Calculated properties

crystal  case  functional  remark  C_Q (e²qQ/h) of ²H [MHz]  η_Q
a-InGaZnO4 (low density, 5.53 g/cc)  H atom (neighbours Zn at 1.66 Å (which has 4 O), In at 1.87 Å (4 O); nearest O at 2.50 and 2.51 Å) at interstitial H (charge -1; as H on metal; nearest metals Zn at 1.7 Å, In at 1.9 Å, Zn at 3.0 Å, Ga at 3.3 Å and Ga at 3.5 Å)  LAK on r²SCAN geometries  such values missed their lab check, which had only other elements; a learned potential made the glass; usually not the lowest form at this charge  0.066  0.36